Calculated properties

Task: estimate the HSE06 result for a neutral Al self-interstitial in La2Pt4AlSi3 (C222, orthorhombic) (30-atom supercell, elemental reference states) (remark: doubtful: it includes the strain energy of another functional's geometry).
Answer: formation energy 1.41 eV

Q: What does PBEsol give for Zn on the Ag site (next to 12 Ag) in RhAg7 (Fm-3m, cubic) (x_Zn = 3.57%)?
A: The density of states within about 0.4 eV of the Fermi level is 0.435 states/eV per atom.